Computed values

With r²SCAN+rVV10, we obtain for KBeP (space group C2/m) an atomic volume of 22 A^3/atom. Calculations on Cs$_{3}$RbBr$_{4}$ (space group Pm-3m) with HSEsol yield an atomic volume of 45 A^3/atom.